First-principles data

Formula & Space group & System & Method & Remark & Surface energy [J/m^2] \\
\hline
NbW$_6$ & C2/m, No. 12 & (1 1 0) slab, 8.8 Å film & PET-OMat-S (machine-learned potential) & - & 3.35 \\
LiAg$_2$ & P2/m, No. 10 & (0 0 1) slab, 6.7 Å film & optB86b-vdW & doubtful: it includes the strain energy of another functional's geometry & 1.00 \\
CoPtGeSi & Pmn21 & (100) surface, 5.2 Å film & DFT (PBEsol) & - & 1.92 \\
Ti$_2$TaW$_3$ & P3m1, No. 156 & (11$\bar{2}$0) slab, 4.5 Å film & DFT (r2SCAN) & - & 2.75 \\